Calculated properties

Calculations on the (11-20) face of WC-type niobium(III) nitride (film thickness 7.4 Å) with PBE yield a surface energy per unit area of 2.87 J/m^2.
With PBE+D3(BJ), we obtain for a two-dimensional (2D) nanosheet of ZrSeTe (P3m1, trigonal) (3-layer-thick film) a mean distance to the closest neighbouring atom of 2.752 angstrom, an out-of-plane distance between the outermost atoms of 16.14 angstrom and a mean interlayer spacing ⟨d⟩ of 6.356 angstrom.
Calculations on a neutral Al-on-V antisite (site 1 of 3) in TiV3Al2C2 (P3m1) (32-atom cell, from the pure elements) with revPBE (remark: doubtful: it includes the strain energy of another functional's geometry) yield an E_form of 1.74 eV.
Calculations on magnesium silicon nitride (MgSiN2) (P3m1, trigonal) with PET-OMAD-S (machine-learned potential) yield a highest zone-center phonon frequency of the computed cell of 1030 cm^-1.
With rVV10, we obtain for a sheet of 1T-Sc2CCl2 (P-3m1) (2 layers) a calculated electronic band gap of 0.86 eV.
With r²SCAN+SOC, we obtain for the (111) face of Au-Sn compound AuSn2 (Fm-3m, cubic) (film thickness 7.7 Å) a work function Φ of 4.07 eV.
Calculations on a two-dimensional (2D) nanosheet of HfSSe (P2/m, monoclinic) (2-layer-thick film) with PBE0@PBE yield a calculated electronic band gap of 1.96 eV.
Calculations on a two-dimensional (2D) nanosheet of BiSbTe3 with HSE06 yield an electron affinity of 4.41 eV.
Calculations on a two-dimensional (2D) nanosheet of Bi2TeSSe with HSE06 (remark: doubtful) yield an ionization potential of 6.42 eV.
Calculations on Ti substituting for In (site 2 of 3) in In3Al2N5 (R3m) (1 in 12) with PBE yield a lattice constant a of 3.365 angstrom, a cell parameter along the c axis of 41.87 angstrom, a mean distance between the dopant and its 4 nearest neighbours of 1.950 angstrom and a relative change in volume per atom of -0.891 %.
With PBE, we obtain for the (100) face of ordered MnSi0.5Ge0.5 (P21, monoclinic) (film thickness 4.6 Å) a net spin moment of 1.19 μB per atom.
With PBEsol, we obtain for the (11-20) face of ordered ZnS0.5Se0.5 (P3m1, trigonal) (film thickness 7.8 Å) a surface energy per unit area of 0.39 J/m^2.
Calculations on the (010) face of ordered In0.25Al0.75As (Cm, monoclinic) (film thickness 4.1 Å) with HSE06@PBE yield a calculated lowest direct band-gap energy E_dir of 2.678 eV.
With PBE, we obtain for Sn substituting for Mg in MgAl3 (Cmmm) (1 in 8) (remark: doubtful: it includes the strain energy of another functional's geometry) a substitution energy of 0.56 eV.
With optB86b-vdW, we obtain for the (11-20) face of rhombohedral elemental bismuth (film thickness 13.6 Å) a mean density of states in a window of roughly ±0.2 eV centred on EF of 0.302 states/eV per atom.
Calculations on the (001) face of Ti-Ag compound Ti2Ag (I4/mmm, tetragonal) (film thickness 12.1 Å) with PBE yield a mean density of states in a window of roughly ±0.2 eV centred on EF of 1.692 states/eV per atom.